compound; space group; system; method; remark; result; experiment
CrTiZrN3; I4mm; -; r2SCAN; -; formation energy per atom -1.5 eV per atom; -
Ir8Cu; I4/mmm; (100) surface plane, 16.2 Å thick; HSE06; -; electronic density of states near the Fermi level (within about 0.2 eV) 0.841 states/eV per atom; -
MgSnP; P4/nmm; (100) surface plane, 8.8 Å thick; HSE06; doubtful: it includes the strain energy of another functional's geometry; specific surface energy 0.5 J/m2; -
Cu3AsS4; P-43m; Mo on the Cu site (MoCu), substitution level 1/12; PBEsol; -; electronic density of states near the Fermi level (within about 0.4 eV) 0.356 states/eV per atom; -
perovskite SrSnO3; Pnma; S on the O site (SO) (5-fold site), with 8.33% sulfur; HSE06; -; "calculated largest gap near E_F 2.531 eV; calculated energy separation between the highest filled and lowest empty states 2.531 eV"; undoped SrSnO3 (Pnma): band gap = 3.93 eV
CdBi2PbO6; R3; F on the O site (FO) (site 1 of 2), substitution level 1/24; r2SCAN; -; ΔE_sub -1.3 eV; -
Cs3Bi2Cl9; P321; (0001) surface plane, 9.4 Å thick; LDA; doubtful: it includes the strain energy of another functional's geometry; specific surface energy 0.1 J/m2; -
LaPt2ZnSi; P4/nmm; -; PET-MAD-S 1.6 (machine-learned potential); -; min. optical phonon freq. at Γ (imag. as negative) 55.15 1/cm; -
Ba3Ag8; Immm; Pd substituting for Ag (site 3 of 4), 6.25% Pd; PBEsol; -; electronic density of states near the Fermi level (within about 0.4 eV) 0.371 states/eV per atom; -
K2Pb2O3; I2_13; neutral K monovacancy (VK), 28-atom supercell, elemental reference states; r2SCAN; -; E_form 3.4 eV; -
Ti2TaMo2; R-3m; (0001) surface plane, 9.2 Å thick; r2SCAN; -; workfunction 3.6 eV; -
RhAg3Zn4; P4/mmm; neutral Zn antisite on the Ag site (ZnAg) (14-fold site), 32-atom supercell, elemental reference states; WC; doubtful: it includes the strain energy of another functional's geometry; E_form 0.1 eV; -
Sr3Ga2Al2; C2/m; Zn on the Al site (ZnAl), substitution level 1/8; r2SCAN; -; ΔE_sub 0.2 eV; -
Hf3Ge2; P4/mbm; Mg on the Ge site (MgGe), substitution level 1/12; PBEsol; -; ΔE_sub 2.9 eV; -
LaTeSe2O; P4/nmm; (101) surface, 7.9 Å film; HSE06; -; calculated E_g (direct) 0.543 eV; -
Sc2Hf3N4; P-3m1; (10-11) surface plane, 5.4 Å thick; r2SCAN; -; electronic density of states near the Fermi level (within about 0.2 eV) 0.391 states/eV per atom; -